Computed values

At the PBEsol ΔSCF on r2SCAN+rVV10 geometries level, a Cl atom (in a molecule with no bond to the surface; bonded to 3 F) of intact adsorbed ClF3 on amorphous SiO2 with 4.1 OH per nm² (coverage 0.69 per nm²) (remark: not checked against measurements; one small patch, and a learned potential made the glass; the surface is metastable, as it has a lower form; less sure, as electrons probably drifted into a level that the hole pulls down; a charge-transfer final state, so the main line may lie higher) shows a Cl 2p3/2 chemical shift referenced to the chlorine atom bonded to 3 F in the free ClF3 molecule of -1.70 eV.
At the r2SCAN ΔSCF on r2SCAN+rVV10 geometries level, a Cl atom (in ClHSi; bonded to Si, and to Ru of the surface) of reacted SiH3Cl (split into ClHSi (on O and Ru) and 2 × H (on Ru)) on (2×2)-O_hcp/Ru(0001) at θ_O = 0.25 (adsorption density 0.99 nm⁻²) (remark: not checked against measurements; other products may be lower) shows a Cl 2p3/2 binding energy shift relative to Cl bonded to Si in gas-phase SiH3Cl (work function of the adsorbate-free surface added) of -2.11 eV, a Cl 2p3/2 initial-state shift vs. Si-bound Cl in SiH3Cl(g), adsorbate-free surface work function added of 0.96 eV and a core-hole screening part of the Cl 2p3/2 CLS relative to Cl bonded to Si in an isolated SiH3Cl molecule, with the pre-adsorption surface work function added to the binding energy of -3.07 eV.
According to PBEsol ΔSCF on r2SCAN+rVV10 geometries, a Cl atom (bonded to 3 Mo of the surface) of reacted SiMe3Cl (split into C3H9Si (on O) and Cl (on Mo)) on Mo(110) with one threefold-site O atom per two top-layer Mo atoms (2×1 periodicity) (adsorption density 0.89 nm⁻²) (remark: not checked against measurements; other products may be lower) has a core-level Cl 2p3/2 binding-energy shift (relative to Cl bonded to Si in gaseous SiMe3Cl, after adding the adsorbate-free surface's work function) of -1.12 eV.
According to r2SCAN ΔSCF on r2SCAN+rVV10 geometries, a Cl atom (bonded to Mo; one of 2 alike) of intact adsorbed MoOCl4 on bare α-Al2O3 (0001) substrate (adsorption density 0.73 nm⁻²) (remark: not checked against measurements; partly dissociated, with a bond stretched by over 18%; a bond of the surface opens; less sure, as electrons probably drifted into a level that the hole pulls down; a charge-transfer final state, so the main line may lie higher) has a Cl 2p3/2 core-level shift with respect to Mo-bound Cl in gaseous MoOCl4 of -1.62 eV and a final-state contribution to the Cl 2p3/2 core-level shift relative to Cl bonded to Mo in gas-phase MoOCl4 of -1.22 eV.
At the PBEsol ΔSCF on r2SCAN+rVV10 geometries level, a Cl atom (bonded to Ti, and to Hf of the surface) of intact adsorbed TiCl4 on amorphous HfO2 with 6.7 OH per nm² (coverage 0.84 per nm²) (remark: not checked against measurements; one small patch, and a learned potential made the glass; a bond of the surface opens) shows a Cl 2p3/2 core-level shift with respect to Ti-bound Cl in gaseous TiCl4 of -2.87 eV.